PBEsol gives the (001) surface of scheelite-type NaO4I (space group I41/a) (11.7 Å film) an EA of 6.2 eV.
rVV10 predicts that the (010) surface of HfTiO4 (space group P21212) (7.6 Å film) has an ionisation energy of 6.6 eV.
PBEsol gives CdMnSe2 (space group C2/m) a largest local spin magnetic moment μ_spin of 4.140 Bohr magnetons.
WC gives the (001) surface of Nb (space group Im-3m) (4.9 Å film) a DOS near E_F (about ±0.2 eV) of 0.925 states/eV per atom.